{"formula": "W substituting for Ni at the coincidence interface of NiAl(110) with N-terminated wurtzite AlN(000-1)", "case": "energetically preferred site, 0.93 nm² of interface per solute atom, 8:11 surface cells matched at 12.4°, mismatch strain of 3.7% and -2.7% taken up by AlN", "xc": "r2SCAN meta-GGA", "remark": "an idealized interface, with no sites tried inside the AlN", "shortest W-Ni distance from the solute [Å]": 2.40, "shortest W-Al distance from the solute [Å]": 2.62, "Bader charge of the W solute [e]": 0.05, "Voronoi volume of the W solute [Å³]": 12.3}